Formula  Symmetry  experiment  Functional  Result
monoclinic Cs5PuO6  No. 12  -  r²SCAN+U  saturation magnetization 0.041 T
TlNpGeSe3  P21/m  -  r²SCAN+rVV10  saturation magnetization 0.27 T
tetragonal V2ReRu  No. 123  -  DFT-r2SCAN  saturation magnetization 0.14 T; spin polarization of the density of states at the Fermi level 56 %
hexagonal EuZnPH  No. 186  -  DFT-r2SCAN  saturation magnetization 1.17 T; spin polarization of the density of states at the Fermi level 85 %
Li4PbCu3F12  Im-3  -  r²SCAN+U  saturation magnetization 0.17 T
orthorhombic ScMn3C2  No. 38  -  DFT-r2SCAN  saturation magnetization 1.13 T; spin polarization of the density of states at the Fermi level -10 %
zircon-type EuVO4  -  -  DFT-r2SCAN  saturation magnetization 0.84 T
Fe2Ti3Sb(PO4)6  P1  -  r²SCAN+U  saturation magnetization 0.23 T
monoclinic La4Ag2N  No. 11  -  DFT-r2SCAN  saturation magnetization 0.054 T; spin polarization of the density of states at the Fermi level 11 %
monoclinic Cs2Ni3PuF12  No. 12  -  r²SCAN+U  saturation magnetization 0.078 T
tetragonal Ta6VOs  No. 139  -  DFT-r2SCAN  saturation magnetization 0.094 T; spin polarization of the density of states at the Fermi level -21 %
hexagonal GdCuSi  No. 194  GdCuSi (AlB2 type, P6/mmm): saturation moment per atom 2.3 μB  DFT-r2SCAN  saturation magnetization 1.46 T; spin polarization of the density of states at the Fermi level 55 %
rhombohedral EuMg(CO3)2  No. 148  -  DFT-r2SCAN  saturation magnetization 0.71 T
tetragonal EuRu2Si2  No. 139  -  DFT-r2SCAN  saturation magnetization 0.94 T; spin polarization of the density of states at the Fermi level 51 %
orthorhombic LaCe3O4Se3  No. 38  -  DFT-r2SCAN  saturation magnetization 0.050 T; spin polarization of the density of states at the Fermi level 58 %
triclinic BaFe(SeO4)2  No. 2  -  r²SCAN+U  saturation magnetization 0.28 T
Cu3SiO4  I-42m  -  DFT-r2SCAN  saturation magnetization 0.13 T; spin polarization of the density of states at the Fermi level -100 %
trigonal Ti10BBi6  No. 162  -  DFT-r2SCAN  saturation magnetization 0.069 T; spin polarization of the density of states at the Fermi level -26 %
C10H14Cu2N4O8  P-1  -  r²SCAN+rVV10  saturation magnetization 0.034 T
rhombohedral Co3RuS8  No. 148  -  DFT-r2SCAN  saturation magnetization 0.20 T; spin polarization of the density of states at the Fermi level 100 %
orthorhombic Fe5Ni6Pd  No. 65  -  DFT-r2SCAN  saturation magnetization 1.63 T; spin polarization of the density of states at the Fermi level -58 %
FeNi7Pd2  P2/m  -  DFT-r2SCAN  saturation magnetization 0.87 T; spin polarization of the density of states at the Fermi level -70 %
Rb2LiNiCl6  P-3m1  -  r²SCAN+U+rVV10  saturation magnetization 0.049 T; spin polarization of the density of states at the Fermi level 100 %
cubic Cs2PuCl6  No. 225  -  r²SCAN+U  saturation magnetization 0.15 T